Computed values

Ti8Fe6IrRh (I4/mmm) was studied in DFT-r2SCAN (remark: doubtful), where its net spin moment equals 0.12 Bohr magnetons per atom.

Within DFT-r2SCAN, the (100) surface of V2AuS4 (Imm2) (6.3 Å film) is found to have an average DOS within approximately ±0.2 eV of the Fermi level of 0.265 states/eV per atom.

Ru2Ni3Al5 (Cmmm) was studied in DFT-r2SCAN, where its average volume per atom equals 12.4 A^3/atom.

Br-site Se in SnZrBr6 (R-3) (substitution level 1/24) was studied in DFT-r2SCAN, where its lattice constant a equals 6.889 angstrom, its mean dopant–neighbour distance over the 2 closest atoms equals 2.636 angstrom and its ΔV_atom/V_atom equals -0.291 %.

A neutral Sr-on-Pb antisite defect in SrPb2Te3 (P-3m1) (24-atom host supercell, chemical potentials taken from the elemental phases) was studied in DFT-HSE06, where its energy of formation equals -2.97 eV.

Within HSE12, a neutral Ge-on-Si antisite defect in Sc3Ni4Ge2Si2 (Immm) (33 atoms/cell) is found to have an average DOS within approximately ±0.4 eV of the Fermi level of 0.252 states/eV per atom.

MoIrSi (Pnma) was studied in OFR2, where its average DOS within approximately ±0.4 eV of the Fermi level equals 0.700 states/eV per atom.

Within HISS, the (010) facet of NaO2Br (P21/c) (thickness t = 5.7 Å) is found to have an ionization energy of 5.96 eV.

Within r2SCAN+D3(BJ), SrCuZn3 (Cmcm) is found to have a theoretical VBM–CBM gap of 0.00 eV.

Within DFT-PBEsol, the (101) facet of Rb2TeBr4I2 (I4/m) (thickness t = 12.7 Å) is found to have an E_vac − E_CBM of 4.10 eV.

The (100) facet of Sc2ZrAl5 (I4/mmm) (thickness t = 4.1 Å) was studied in DFT-PBEsol, where its specific surface energy equals 1.55 J m⁻².

The (110) facet of ordered Ta0.5Nb0.5W (Fm-3m) (thickness t = 9.1 Å) was studied in DFT-r2SCAN, where its average DOS within approximately ±0.2 eV of the Fermi level equals 0.830 states/eV per atom.